ZnCN2 (P63/mmc) by GGA-PBEsol → bulk modulus 124 GPa